{"compound": "surface reaction (CH3)3CNH2* → CH3C(CH2)(CH3)NH2* + H* over Ru(0001) at a chd coverage of 1.9 per nm²", "system": "1.59 nm² cell, chd: 1,3-cyclohexadiene", "method": "rev-vdW-DF2", "remark": "this method missed its lab check on clean surfaces' barriers; the clean surface's cell may differ in width", "energy of the transition state less that on the clean surface, both relative to the gas [eV]": 0.39}
{"compound": "dissociation of adsorbed Ta(CH3)3Cl2 into adsorbed Ta(CH2)(CH3)2Cl2 and H on the Cl-covered, Si-terminated TaSi2(10-12) surface (7.9 Cl nm⁻²)", "system": "in-plane cell area 1.53 nm²", "method": "r2SCAN+rVV10//rev-vdW-DF2", "remark": "the same calculation in rev-vdW-DF2 missed its lab check on clean surfaces' barriers; the surface itself rearranges; counts from the reactant's rearranged layer; the top may be too high, as its layer is in a higher form than the reactant's; may include a further rebuilding of the surface; it binds differently on the clean surface", "energy of the transition state less that on the clean surface, both relative to the gas [eV]": 2.67}
{"compound": "elementary step SiH3N(CH3)2* → SiH2N(CH3)2* + H* on NiSi2(111) (Si termination) with N(CH3)2 pre-adsorbed at 3.5 per nm²", "system": "in-plane cell area 1.15 nm²", "method": "optB88-vdW//rev-vdW-DF2", "remark": "the same calculation in rev-vdW-DF2 missed its lab check on clean surfaces' barriers; it binds differently on the clean surface", "energy of the transition state less that on the clean surface, both relative to the gas [eV]": 0.90}
{"compound": "reaction Ir(CH2CHCHCH2)(Cp)* → Ir(CH2CHCHCH2)* + (Cp)* on Ir(111) precovered with 1.9 (Cp) per nm²", "system": "in-plane cell area 1.61 nm²", "method": "RPBE//rev-vdW-DF2", "remark": "the layer has a lower arrangement that the search missed; DFT didn't follow the whole path; it binds differently on the clean surface; the clean surface's value is doubtful", "energy of the transition state less that on the clean surface, both relative to the gas [eV]": 0.65}
{"compound": "the reaction SiH2I2* → SiHI2* + H* on Si-terminated tetragonal WSi2(112) precovered with 12.9 O per nm²", "system": "1.24 nm² cell", "method": "optB88-vdW//rev-vdW-DF2", "remark": "the same calculation in rev-vdW-DF2 missed its lab check on clean surfaces' barriers; the surface itself rearranges; may include a further rebuilding of the surface; it binds differently on the clean surface", "energy of the transition state less that on the clean surface, both relative to the gas [eV]": 0.85}
{"compound": "reaction Rh(acac)(cod)* → Rh(cod)* + acac* on Rh(211) precovered with 4.5 Si per nm²", "system": "1.78 nm² cell, acac: acetylacetonate, cod: 1,5-cyclooctadiene", "method": "RPBE//rev-vdW-DF2", "remark": "the clean surface was searched harder than the layer; only an estimate, as no saddle converged; it binds differently on the clean surface", "energy of the transition state less that on the clean surface, both relative to the gas [eV]": 0.08}
{"compound": "splitting of surface-bound AlH(CH3)2 into surface-bound Al(CH3)2 and H on the Al/Sc-terminated (111) face of Al3Sc already carrying 10.3 adsorbed scandium atoms per square nanometer", "system": "in-plane cell area 1.16 nm²", "method": "r2SCAN+rVV10//rev-vdW-DF2", "remark": "the same calculation in rev-vdW-DF2 missed its lab check on clean surfaces' barriers; may include the slab's own magnetism; the clean surface was searched harder than the layer; the clean surface's value is doubtful", "energy of the transition state less that on the clean surface, both relative to the gas [eV]": -0.89}
{"compound": "reaction Ni(CH2CHCH2)2* → Ni(CH2CHCH2)* + CH2CHCH2* on Ni-terminated δ-Ni2Si(100) (axes b < a < c) precovered with 13.4 Si per nm²", "system": "in-plane cell area 1.05 nm²", "method": "RPBE//rev-vdW-DF2", "remark": "the surface itself rearranges; the clean surface was searched harder than the layer; it binds differently on the clean surface", "energy of the transition state less that on the clean surface, both relative to the gas [eV]": -0.17}
{"compound": "surface step Ni(CH2CHCH2)2(ads) → Ni(CH2CHCH2)(ads) + CH2CHCH2(ads) on Ni/Si-terminated NiSi(111) with a preadsorbed Cl coverage of 5.2 nm⁻²", "system": "in-plane cell area 1.16 nm²", "method": "RPBE//rev-vdW-DF2", "remark": "the layer rearranges into a higher form than its reference, and a lower one may exist; the search may have missed a lower arrangement of the layer; it binds differently on the clean surface", "energy of the transition state less that on the clean surface, both relative to the gas [eV]": 1.58}
{"compound": "Ir(C2H4)* → Ir* + C2H4* on the Al/Ir-terminated IrAl(110) surface with 5.9 AlCl nm⁻² preadsorbed", "system": "in-plane cell area 1.02 nm²", "method": "rev-vdW-DF2", "remark": "this method missed its lab check on clean surfaces' barriers; the layer rearranges into a higher form than its reference, and a lower one may exist; only an estimate, as no saddle converged; the clean surface's value is doubtful", "energy of the transition state less that on the clean surface, both relative to the gas [eV]": -0.89}
{"compound": "CH3CH(CH3)OH* decomposition to CH3C(CH3)OH* and H* on the (110) face of molybdenum carrying 2.3 acetylacetonate groups per square nanometer", "system": "1.75 nm² cell, acac: acetylacetonate", "method": "r2SCAN+rVV10//rev-vdW-DF2", "remark": "the same calculation in rev-vdW-DF2 missed its lab check on clean surfaces' barriers; the layer has a lower arrangement that the search missed; the barrier may be too high, as the path starts above the reactants' lowest state; the clean surface's cell may differ in width", "energy of the transition state less that on the clean surface, both relative to the gas [eV]": 0.59}
{"compound": "reaction TiI4* → TiI3* + I* on Al-terminated γ-TiAl(110) precovered with 17.5 Al per nm²", "system": "in-plane cell area 1.37 nm²", "method": "rev-vdW-DF2", "remark": "this method missed its lab check on clean surfaces' barriers; it binds differently on the clean surface; DFT didn't follow the whole path; the clean surface's value is doubtful", "energy of the transition state less that on the clean surface, both relative to the gas [eV]": -1.18}
{"compound": "SiH2I2* → SiHI2* + H* on the Si-terminated CoSi2(111) surface with 0.7 iPr-DAD/nm² preadsorbed", "system": "1.49 nm² cell, iPr-dad: 1,4-diisopropyl-1,4-diazabutadiene", "method": "r2SCAN+rVV10//rev-vdW-DF2", "remark": "the same calculation in rev-vdW-DF2 missed its lab check on clean surfaces' barriers; the saddle is mainly another motion than the bond's breaking; the clean surface's cell may differ in width; the clean surface's value is doubtful", "energy of the transition state less that on the clean surface, both relative to the gas [eV]": -0.12}
{"compound": "dissociation of adsorbed SiH3Cl into adsorbed SiH2Cl and H on Br-covered, Si-terminated tetragonal MoSi2(112) (6.5 Br nm⁻²)", "system": "in-plane cell area 1.24 nm²", "method": "r2SCAN+rVV10//rev-vdW-DF2", "remark": "the same calculation in rev-vdW-DF2 missed its lab check on clean surfaces' barriers; the layer has a lower arrangement that the search missed; the barrier may be too high, as the path starts above the reactants' lowest state; the surface itself rearranges; the layer rearranges into a higher form than its reference, and a lower one may exist; it binds differently on the clean surface", "energy of the transition state less that on the clean surface, both relative to the gas [eV]": 0.53}
{"compound": "dissociation of adsorbed CH2C into adsorbed CHC and H on the C-covered, Al-terminated Al3Ti(110) surface (10.7 C nm⁻²)", "system": "in-plane cell area 1.4 nm²", "method": "r2SCAN+rVV10//rev-vdW-DF2", "remark": "the same calculation in rev-vdW-DF2 missed its lab check on clean surfaces' barriers; the layer has a lower arrangement that the search missed; the surface itself rearranges; counts from the reactant's rearranged layer; may include a further rebuilding of the surface", "energy of the transition state less that on the clean surface, both relative to the gas [eV]": -1.49}
{"compound": "Al(CH3)2Cl* dissociation to Al(CH3)2* + Cl* over I-precovered (6.8 nm⁻²), Al-terminated θ-CuAl2(001)", "system": "in-plane cell area 1.46 nm²", "method": "rev-vdW-DF2", "remark": "this method missed its lab check on clean surfaces' barriers; the saddle has no imaginary mode on a rigid slab; the surface itself rearranges; it binds differently on the clean surface", "energy of the transition state less that on the clean surface, both relative to the gas [eV]": 1.06}
{"compound": "the reaction NiCp(NO)* → Ni(cyclo[CCHCHCHCH])(NO)* + H* on Al/Ni-terminated NiAl(110) precovered with 12.8 Al per nm²", "system": "0.94 nm² cell", "method": "RPBE//rev-vdW-DF2", "remark": "the surface itself rearranges; the barrier may be too low, as DFT didn't follow the whole path; it binds differently on the clean surface", "energy of the transition state less that on the clean surface, both relative to the gas [eV]": -1.29}
{"compound": "dissociation of adsorbed MoOCl4 into adsorbed MoCl4 and O on the Cl-covered, Si-terminated Mo3Si(110) surface (7.4 Cl nm⁻²)", "system": "in-plane cell area 1.35 nm²", "method": "rev-vdW-DF2", "remark": "this method missed its lab check on clean surfaces' barriers; the layer rearranges into a higher form than its reference, and a lower one may exist; it binds differently on the clean surface", "energy of the transition state less that on the clean surface, both relative to the gas [eV]": 3.11}
{"compound": "the reaction SiH3N(CH3)2* → SiH2N(CH3)2* + H* on Si-terminated C54-TiSi2(111) precovered with 1.7 C6H6 per nm²", "system": "1.82 nm² cell", "method": "RPBE//rev-vdW-DF2", "remark": "the clean surface's cell may differ in width", "energy of the transition state less that on the clean surface, both relative to the gas [eV]": 0.04}
{"compound": "reaction H2* → 2 H* on Ru/Si-terminated CsCl-type RuSi(110) precovered with 6.2 P per nm²", "system": "in-plane cell area 0.97 nm²", "method": "r2SCAN+rVV10//rev-vdW-DF2", "remark": "the same calculation in rev-vdW-DF2 missed its lab check on clean surfaces' barriers; it binds differently on the clean surface", "energy of the transition state less that on the clean surface, both relative to the gas [eV]": 0.98}
{"compound": "AlI3* → AlI2* + I* on Cl-precovered Al/Co-terminated CoAl(110) (6.6 Cl/nm²)", "system": "in-plane cell area 0.91 nm²", "method": "rev-vdW-DF2", "remark": "this method missed its lab check on clean surfaces' barriers; the saddle has no imaginary mode on a rigid slab; the layer rearranges into a higher form than its reference, and a lower one may exist; it binds differently on the clean surface", "energy of the transition state less that on the clean surface, both relative to the gas [eV]": 2.70}
{"compound": "HCl* dissociation to Cl* + H* on Al-terminated Al3Ta(110) at a preadsorbed C density of 9.3 nm⁻²", "system": "in-plane cell area 1.4 nm²", "method": "rev-vdW-DF2", "remark": "this method missed its lab check on clean surfaces' barriers; the layer has a lower arrangement that the search missed; the barrier may be far too high, as the path may not begin at the reactant's lowest pose; the surface itself rearranges; the layer rearranges into a higher form than its reference, and a lower one may exist; the search may have missed a lower arrangement of the layer; may include a further rebuilding of the surface", "energy of the transition state less that on the clean surface, both relative to the gas [eV]": 0.22}
{"compound": "SiH2Cl2* → SiHCl2* + H* on Si-terminated IrSi(011) (b < a < c) with 5.1 F nm⁻² preadsorbed", "system": "in-plane cell area 1.57 nm²", "method": "r2SCAN+rVV10//rev-vdW-DF2", "remark": "the same calculation in rev-vdW-DF2 missed its lab check on clean surfaces' barriers; the clean surface's value is doubtful", "energy of the transition state less that on the clean surface, both relative to the gas [eV]": -0.13}